We ran BEEF-vdW on rev-vdW-DF2 geometries on an ordered monolayer of the aminosilane C14H16F17NSi (O-H* + R-SiMe2(NMe2) → O-SiMe2R* + HNMe2, R = 1H,1H,2H,2H-perfluorodecyl) on hexagonal 4H-SiC(0001) with one OH per top-layer Si (remark: this kind of calculation missed its lab check; on the hexagonally stacked one of this polytype's two terraces; at one density or more, the reference surface relaxed to a lower form) and found that its packing density with the lowest energy per molecule (out of 2.04, 2.44 and 3.05) is 2.04 molecules/nm².
When the (La_Zr–v_O) defect complex in monoclinic ZrO₂ (space group No. 14) (charge 0, spin 1/2, on the O site with 3 Zr at a mean 2.09 Å, about C1 symmetry, nucleus: O with 4 Zr at 2.15 to 2.33 Å, 2.15 Å from the atom with the most spin) is calculated with HSE06, the net p spin on the atom (in its PAW sphere) is 0.014 electrons.
We ran G0W0@ωB97X-D3(BJ)//ωB97X-D3(BJ) on gaseous TeS (name: tellurium monosulfide) (remark: not checked against measurements) and found that its binding energy of occupied level 7 (counted from the highest, with levels of like energy grouped) is 18.7 eV, its binding energy of occupied level 8 (counted from the highest, with levels of like energy grouped) is 22.3 eV and its binding energy of occupied level 9 (counted from the highest, with levels of like energy grouped) is 23.0 eV.
We ran RPBE on rescaled r²SCAN geometries on a freestanding 1.5-nm-diameter nanowire oriented along the [100] direction of Os₂Al₃ (space group No. 139) (wire stoichiometry Al₂₄Os₁₆, 40 atoms in the 1D unit cell) (remark: not checked against measurements) and found that its excess energy over the bulk crystal (0 K) is 0.478 eV/atom and its excess energy per nominal surface area (0 K) is 2.05 J/m².
We ran LAK with a full core hole on r²SCAN geometries on an O atom (neighbours Zn at 1.91 Å (which has 4 O), Zn at 1.97 Å (4 O), Zn at 1.99 Å (4 O), Zn at 2.05 Å (5 O)) in gallium zinc oxide (amorphous, 1 Ga per 5 Zn) (defect-free quenched configuration #1, spectral broadening 1 eV, measured ZnO peak used as the energy calibration standard) (remark: such values missed their lab check; a learned potential made the glass) and found that its onset of the O K-edge absorption (where the cross-section reaches 0.25 Mb) is 531.90 eV, its centroid of the O K-edge absorption (over 528 to 548 eV) is 538.57 eV, its peak energy of the O K-edge absorption (1st of 2 peaks) is 534.6 eV and its peak energy of the O K-edge absorption (2nd of 2 peaks) is 537.3 eV.
We ran r²SCAN on a Ga atom (with a share of the trapped electrons; neighbours O at 1.93, 1.98, 2.03 and 2.31 Å; nearest metal In at 2.86 Å; 1.43 Å from the defect) at an O vacancy (charge 0; the missing O was bonded to 1 In and 2 Ga; nearest metals Ga at 1.4 Å, In at 1.7 Å, Ga at 2.6 Å, Ga at 3.5 Å and Ga at 3.5 Å) in amorphous In-Ga oxide (In:Ga = 1:5) (remark: a learned potential made the glass; includes a lasting rearrangement of the glass) and found that its gain of s electrons in the atom's sphere (relative to the same atom without the defect) is 0.12.
We ran RPBE ΔSCF on r²SCAN+rVV10 geometries on a surface Ta atom (bonded to 5 N, and to O of the adsorbate; 0.4 Å below the adsorbate-free surface's top heavy atom) beside intact adsorbed OH on clean, distorted cubic TaN(100) surface (adsorbed at a surface density of 0.65 × 10¹⁴ per cm²) (remark: its lab check passed, but had no case like this; the thin slab distorts; the surface is metastable, as it has a lower form; the slab is probably too thin, so it may be 0.4 eV off; its calibration, in a metal, may not carry over) and found that its core-level Ta 4f7/2 binding energy (from the Fermi level, calibrated to one measured line) is 24.10 eV.
When a Zn atom (bonded to 4 O; 2.89 Å from the defect) at interstitial H (charge -1; as a hydroxyl; nearest metals Zn at 2.5 Å, Zn at 2.6 Å, Zn at 2.7 Å, Zn at 2.8 Å and Zn at 2.9 Å) in amorphous In-Zn oxide (In:Zn = 1:2) is calculated with HSE06 on r²SCAN geometries (remark: such values missed their lab check; a learned potential made the glass; it may ionize in a larger cell; metals trap two of the electrons, and in HSE06 such forms are almost never as stable as charge +1; includes a lasting rearrangement of the glass), the quadrupole coupling C_Q of ⁶⁷Zn is 23.2 MHz.
We ran rev-vdW-DF2 on an ordered monolayer of the alcohol C4H10O (R-OH → RO* + H*, R = butyl, H* on a surface anion) on bare RuO₂(110) surface (2-molecule cell, 3.4 molecules/nm²) (remark: this kind of calculation missed its lab check; r2SCAN+rVV10's magnetism here may be an artefact; such changes were mostly too negative; without spin, though the layer may be magnetic) and found that its change in work function on coating is -0.62 eV.
We ran HSE06 on r²SCAN geometries on an In atom (bonded to 5 O; to 6 O without the defect; 2.16 Å from the defect) at an O vacancy (charge 0; the missing O was bonded to 4 In; nearest metals In at 1.5 Å, In at 2.2 Å, In at 2.2 Å, In at 2.5 Å and In at 3.7 Å) in indium gallium oxide (amorphous, 3 In per 1 Ga) (remark: such values missed their lab check, which had only other elements; a learned potential made the glass; the sign means little, as η is near 1) and found that its quadrupole coupling C_Q of ¹¹⁵In is -82 MHz.
We ran r²SCAN+rVV10 on the reaction O-H* + Ti(NMe2)4 → O-Ti(NMe2)3* + HNMe2 (first ligand exchange) on hydroxylated rutile SnO₂(110) at terminal and bridging OH coverages of 4.7 and 4.7 per nm² (slab model with a 1.29 nm² lateral cell) (remark: sensitive to the slab's thickness) and found that its zero-point correction to the reaction energy (from the separated reactants to the separated products) is 0.01 eV.
We ran harmonic transition-state theory on optB88-vdW//rev-vdW-DF2 on the reaction Mo(CH2CHCHCH2)3* → Mo(CH2CHCHCH2)2(CH2CHCCH2)* + H* on Mo(110) precovered with 11.4 O per nm² (1.75 nm² cell) (remark: the same calculation in rev-vdW-DF2 missed its lab check on clean surfaces' barriers; the layer has a lower arrangement that the search missed; the barrier may be far too high, as the path may not begin at the reactant's lowest pose; the layer rearranges into a higher form than its reference, and a lower one may exist; may be too fast, as any rise to the separated fragments isn't counted) and found that its log10 of the forward rate constant in s⁻¹ (200 °C) is 0.1, its log10 of the forward rate constant in s⁻¹ (300 °C) is 2.4 and its log10 of the forward rate constant in s⁻¹ (400 °C) is 4.1.
When a Zn atom (bonded to 4 O; 3.76 Å from the defect) at an O vacancy (charge +2; the missing O was bonded to 1 Ga and 2 Zn; nearest metals Zn at 1.9 Å, Ga at 2.4 Å, Zn at 2.4 Å, Ga at 2.7 Å and Zn at 2.8 Å) in gallium zinc oxide (amorphous, 1 Ga per 1 Zn) is calculated with r²SCAN (remark: not checked against measurements; a learned potential made the glass; without the cell's charged background, about 0.2 eV higher per unit of positive charge; with the core hole its sign may differ), the initial-state Zn 1s binding-energy shift (relative to its element's mean in the defect-free film) is 0.41 eV and the initial-state Zn 1s binding-energy shift (relative to the same atom without the defect) is 0.37 eV.
When the C_O defect in HfZrO₄ (space group No. 7) (initial O site with Hf×2, Zr×2 at ⟨d⟩ = 2.19 Å, final O site after gaining an electron with Hf×2, Zr×2 at ⟨d⟩ = 2.19 Å, spin moment 0 μB at q = +4, 1 μB at q = +3, metastable configuration for q = +3) is calculated with HSE06 + one-dimensional multiphonon theory (remark: it has rearranged away from the named sites; from an extrapolated curve; near or past the s-wave limit, so it only shows fast capture; such values missed their lab check badly, and real capture can be far faster), the direct multiphonon capture cross-section at 300 K (electron capture at charge +4) is 1.4e-12 cm², the direct multiphonon capture cross-section at 150 K (electron capture at charge +4) is 2.7e-12 cm², the direct multiphonon capture cross-section at 450 K (electron capture at charge +4) is 8.8e-13 cm², the direct multiphonon capture coefficient at 300 K (electron capture at charge +4) is 1.2e-05 cm³/s and the activation energy of the capture cross-section near 300 K (electron capture at charge +4) is -0.03 eV.
We ran rev-vdW-DF2 on the surface reaction SiCl₄_ad → SiCl₃_ad + Cl_ad on Si-terminated CoSi₂(111) in the presence of 5.4 coadsorbed Co per nm² (slab area 1.12 × 10⁻¹⁴ cm² per cell) (remark: the program warned about an electronic state; the saddle is mainly another motion than the bond's breaking) and found that its Si-Cl distance in the transition state (breaking bond) is 2.09 Å, its magnitude of the transition state's imaginary frequency (rigid slab) is 108 cm-1, its net Bader charge on the adsorbate in the transition state is -0.18 e and its zero-point correction to the forward barrier is -0.02 eV.
We ran DD-r²SCAN + one-dimensional multiphonon theory with HSE06 coupling on the (C_O–Sn_Hf) defect complex in baddeleyite-type HfO₂ (at the O site with 3 Hf neighbors (average distance 2.08 Å), spin moment 1 μB in the +1 charge state and 2 μB in the 0 charge state) (remark: one charge is never the lowest (negative U); the spin is unsure; one vibration describes it poorly; from an extrapolated curve; other routes probably dominate; such values missed their lab check badly, and real capture can be far faster) and found that its direct multiphonon capture cross-section at 300 K (electron capture at charge +1) is 8.6e-18 cm².
When the etch step (*Si)2(*SiH)Si• + CH2F2(g) → (*Si)2(*SiH)SiF + CH2F(g) (the dangling bond taking F from CH2F2) on silicon (100) surface in the 2×1 reconstruction with one hydrogen atom at each end of every dimer (simulation box with 1.18 nm² in-plane area) is calculated with r²SCAN+rVV10, the change in the cell's outward dipole (at the transition state, from the surface before the step) is 0.42 e Å, the Hirshfeld charge of the reacting Si atom (at the transition state) is 0.08 e, the Hirshfeld charge of the reacting C atom (at the transition state) is 0.12 e, the Hirshfeld charge of the reacting F atom (at the transition state) is -0.14 e and the change in the cell's outward dipole (after the step, with any gaseous product gone, from the surface before the step) is -0.12 e Å.
When an In atom (bonded to 5 O; 2.72 Å from the defect) at interstitial H (charge +1; as a hydroxyl; nearest metals Zn at 2.6 Å, In at 2.6 Å, In at 2.7 Å, Zn at 2.9 Å and Ga at 3.2 Å) in a-InGaZnO₄ obtained at a quenching rate of 270 K ps⁻¹ is calculated with HSE06 on r²SCAN geometries (remark: such values missed their lab check, which had only other elements; a learned potential made the glass; includes a lasting rearrangement of the glass), the quadrupole coupling C_Q of ¹¹⁵In is 221 MHz.
We ran ωB97M-V//ωB97X-D3(BJ) on gaseous MoH2(EtCp)I and found that its ground-state spin multiplicity is 1.
When dissociative ionization of gas-phase Pt(OH)(acac) via e⁻ + Pt(OH)(acac) → Pt(OH) + acac⁺ (rearranged isomer) + 2 e⁻ (acac: acetylacetonato) is calculated with ωB97M-V//ωB97X-D3(BJ) (remark: not checked against measurements), the thermochemical threshold energy at 0 K is 11.70 eV.
When the Re_Al defect in wurtzite AlN (charge +4, atom: N with 1 Re at 1.83 Å and 3 Al at 2.07 to 2.08 Å, 1.8 Å from the defect) is calculated with HSE06 ΔSCF on r²SCAN geometries (remark: such values missed their lab check), the core-level N 1s binding-energy shift (relative to the perfect crystal) is 4.06 eV.
When an extra Mg atom in amorphous ZrO2 (charge +2, Fermi level at mid-gap, mean over cells' lowest sites) is calculated with DD-PBE0 on r²SCAN geometries (remark: not checked against measurements; a learned potential made the glass), the solution energy (against a free Mg atom) is -5.68 eV.
When the (Hᵢ–Hᵢ) defect complex in ZrSiO₄ (space group No. 141) (q = +1, S = 1/2, approximately C1 symmetry) is calculated with HSE06 (remark: this charge is never the stable one), the net spin on all the H atoms is 0.02 electrons, the net spin on all the O atoms is 0.22 electrons, the net spin on all the Si atoms is 0.02 electrons and the net spin on all the Zr atoms is 0.74 electrons.
We ran LAK on r²SCAN geometries on a Ga atom (bonded to 6 O; 2.74 Å from the defect) at interstitial H (charge -1; as a hydroxyl; nearest metals Ga at 2.3 Å, In at 2.6 Å, In at 2.7 Å, Ga at 2.7 Å and Ga at 2.7 Å) in amorphous In-Ga oxide (In:Ga = 1:1) (remark: such values missed their lab check; a learned potential made the glass; metals trap two of the electrons, and in HSE06 such forms are almost never as stable as charge +1; includes a lasting rearrangement of the glass) and found that its quadrupole coupling C_Q of ⁷¹Ga is -19.2 MHz.